Computed values

When the reaction Ti(N(CH3)2)2(NH3)(Cp)* → Ti(N(CH3)2)2(Cp)* + NH3* on N/Ti-terminated TiN(100) is calculated with harmonic transition-state theory on optB88-vdW//rev-vdW-DF2 (remark: the same calculation in rev-vdW-DF2 missed its lab check on barriers), the log10 of the forward rate constant in s⁻¹ at 200 °C is 10.0, the log10 of the forward rate constant in s⁻¹ at 300 °C is 10.2, the log10 of the forward rate constant in s⁻¹ at 400 °C is 10.4 and the log10 of the site-normalized backward rate constant in s⁻¹ at unit coverages, 300 °C is 0.9.

When the fragmentation of surface-bound SiF<sub>2</sub>N(CH<sub>3</sub>)<sub>2</sub> into surface-bound N(CH<sub>3</sub>)<sub>2</sub> and SiF<sub>2</sub> on the Si-terminated (021) plane of C49-type TiSi<sub>2</sub> (a shortest, b longest) is calculated with harmonic transition-state theory on rev-vdW-DF2 (remark: this method missed its lab check on barriers), the log10 of the forward rate constant in s⁻¹ at 200 °C is 6.4, the log10 of the forward rate constant in s⁻¹ at 300 °C is 7.8, the log10 of the forward rate constant in s⁻¹ at 400 °C is 8.7 and the log10 of the site-normalized backward rate constant in s⁻¹ at unit coverages, 300 °C is 5.4.

When the elementary step RhCl3* + H* → RhCl2* + HCl* on Al/Rh-terminated RhAl(110) is calculated with harmonic transition-state theory on optB88-vdW//rev-vdW-DF2 (remark: the same calculation in rev-vdW-DF2 missed its lab check on barriers; only an estimate, as no saddle converged), the base-10 logarithm of the per-site forward rate constant in s⁻¹ at 200 °C and unit coverages is 6.3, the base-10 logarithm of the per-site forward rate constant in s⁻¹ at 300 °C and unit coverages is 7.5, the base-10 logarithm of the per-site forward rate constant in s⁻¹ at 400 °C and unit coverages is 8.4 and the log10 of the site-normalized backward rate constant in s⁻¹ at unit coverages, 300 °C is 11.0.

When cleavage of the bond between Al and one CH<sub>3</sub>CH(CH<sub>2</sub>)CH<sub>3</sub> ligand in Al(CH<sub>3</sub>CH(CH<sub>2</sub>)CH<sub>3</sub>)2(Me-amd)* yielding Al(CH<sub>3</sub>CH(CH<sub>2</sub>)CH<sub>3</sub>)(Me-amd)* and CH<sub>3</sub>CH(CH<sub>2</sub>)CH<sub>3</sub>* on the Al/Ir termination of IrAl(110) (Me-amd: N,N'-dimethylacetamidinate) is calculated with harmonic transition-state theory on optB88-vdW//rev-vdW-DF2 (remark: the same calculation in rev-vdW-DF2 missed its lab check on barriers), the log10 of the forward rate constant in s⁻¹ at 200 °C is 10.2, the log10 of the forward rate constant in s⁻¹ at 300 °C is 10.8, the log10 of the forward rate constant in s⁻¹ at 400 °C is 11.1, the log10 of the site-normalized backward rate constant in s⁻¹ at unit coverages, 300 °C is 3.9 and the log10 of the fraction of gas-phase collisions with the surface that lead to reaction at 300 °C is 0.0.

We ran harmonic transition-state theory on rev-vdW-DF2 on the surface reaction Ir(CH<sub>2</sub>CHCH<sub>2</sub>)(CH<sub>2</sub>CCH<sub>2</sub>)_ads → Ir(CH<sub>2</sub>CHCH<sub>2</sub>)_ads + CH<sub>2</sub>CCH<sub>2</sub>_ads over Ir(211) (remark: this method missed its lab check on barriers) and found that its log10 of the forward rate constant in s⁻¹ at 200 °C is 5.1, its log10 of the forward rate constant in s⁻¹ at 300 °C is 6.5, its log10 of the forward rate constant in s⁻¹ at 400 °C is 7.5 and its log10 of the site-normalized backward rate constant in s⁻¹ at unit coverages, 300 °C is 5.3.

When the TaN(10-11) surface reaction Ta(NH)F<sub>4</sub>* → Ta(NH)F<sub>3</sub>* + F* (ε phase, N-terminated slab) is calculated with harmonic transition-state theory on RPBE//rev-vdW-DF2 (remark: the barrier may be too low, as DFT didn't follow the whole path), the log10 of the forward rate constant in s⁻¹ at 200 °C is 8.4, the log10 of the forward rate constant in s⁻¹ at 300 °C is 9.2, the log10 of the forward rate constant in s⁻¹ at 400 °C is 9.8 and the log10 of the site-normalized backward rate constant in s⁻¹ at unit coverages, 300 °C is -3.9.

When Mo(PF<sub>3</sub>)<sub>6</sub>* dissociation to Mo(PF<sub>3</sub>)<sub>5</sub>* and PF<sub>3</sub>* on the silicon-terminated hexagonal MoSi<sub>2</sub>(10-11) surface is calculated with harmonic transition-state theory on RPBE//rev-vdW-DF2 (remark: the reactant is unbound in this method, so this means little), the log10 of the forward rate constant in s⁻¹ at 200 °C is -1.9, the log10 of the forward rate constant in s⁻¹ at 300 °C is 0.8 and the log10 of the forward rate constant in s⁻¹ at 400 °C is 2.7.

When the reaction Ta(CH3NCH2)(N(CH3)2)* → Ta(N(CH3)2)* + CH3NCH2* on Si-terminated TaSi2(10-12) is calculated with harmonic transition-state theory on r2SCAN+rVV10//rev-vdW-DF2 (remark: the same calculation in rev-vdW-DF2 missed its lab check on barriers; the saddle has no imaginary mode on a rigid slab; the barrier may be too low, as DFT didn't follow the whole path), the log10 of the forward rate constant in s⁻¹ at 200 °C is -1.4, the log10 of the forward rate constant in s⁻¹ at 300 °C is 1.2, the log10 of the forward rate constant in s⁻¹ at 400 °C is 2.9 and the log10 of the site-normalized backward rate constant in s⁻¹ at unit coverages, 300 °C is 1.5.

We ran harmonic transition-state theory on r2SCAN+rVV10//rev-vdW-DF2 on the reaction CHOH* → CH* + OH* on Mo(111) (remark: the same calculation in rev-vdW-DF2 missed its lab check on barriers) and found that its log10 of the forward rate constant in s⁻¹ at 200 °C is 11.1, its log10 of the forward rate constant in s⁻¹ at 300 °C is 11.5, its log10 of the forward rate constant in s⁻¹ at 400 °C is 11.9 and its log10 of the site-normalized backward rate constant in s⁻¹ at unit coverages, 300 °C is -6.0.

We ran harmonic transition-state theory on rev-vdW-DF2 on the elementary step CH<sub>3</sub>N(CH<sub>3</sub>)CH<sub>2</sub>CHN(CH<sub>3</sub>)CH<sub>3</sub>* + O* → CH<sub>3</sub>N(CH<sub>3</sub>)CH<sub>2</sub>CN(CH<sub>3</sub>)CH<sub>3</sub>* + OH* on Ni(111) (remark: this method missed its lab check on barriers) and found that its base-10 logarithm of the per-site forward rate constant in s⁻¹ at 200 °C and unit coverages is 1.3, its base-10 logarithm of the per-site forward rate constant in s⁻¹ at 300 °C and unit coverages is 3.5, its base-10 logarithm of the per-site forward rate constant in s⁻¹ at 400 °C and unit coverages is 5.0 and its log10 of the site-normalized backward rate constant in s⁻¹ at unit coverages, 300 °C is 2.3.

When splitting of chemisorbed AlH(CH<sub>3</sub>)<sub>2</sub>I into adsorbed Al(CH<sub>3</sub>)<sub>2</sub>I and a hydrogen adatom on Al-terminated θ-CuAl<sub>2</sub>(001) is calculated with harmonic transition-state theory on optB88-vdW//rev-vdW-DF2 (remark: the same calculation in rev-vdW-DF2 missed its lab check on barriers), the log10 of the forward rate constant in s⁻¹ at 200 °C is 8.3, the log10 of the forward rate constant in s⁻¹ at 300 °C is 9.0, the log10 of the forward rate constant in s⁻¹ at 400 °C is 9.5 and the log10 of the site-normalized backward rate constant in s⁻¹ at unit coverages, 300 °C is 10.4.

We ran harmonic transition-state theory on rev-vdW-DF2 on SiHCH<sub>3</sub>* decomposition to CH<sub>3</sub>* + SiH* on an Si-terminated MnP-type RhSi(011) slab with axes labelled so that b < a < c (remark: this method missed its lab check on barriers) and found that its log10 of the forward rate constant in s⁻¹ at 200 °C is 3.3, its log10 of the forward rate constant in s⁻¹ at 300 °C is 4.9, its log10 of the forward rate constant in s⁻¹ at 400 °C is 6.1 and its log10 of the site-normalized backward rate constant in s⁻¹ at unit coverages, 300 °C is 4.8.